Computed values

Q: What does r2SCAN give for an O atom (bonded to 1 In and 3 Zn; to 1 In and 2 Zn without the defect; 2.36 Å from the defect) at an O vacancy (charge +2; the missing O was bonded to 3 In and 1 Zn; nearest metals In at 1.8 Å, Zn at 2.2 Å, In at 2.4 Å, In at 2.6 Å and Zn at 3.3 Å) in amorphous phase of InGaZnO4 (270 K/ps quench) (remark: such values missed their lab check; a learned potential made the glass; includes a lasting rearrangement of the glass)?
A: The electric quadrupole coupling constant C_Q of the O-17 nucleus is 2.10 MHz and the electric field gradient asymmetry parameter is 0.80.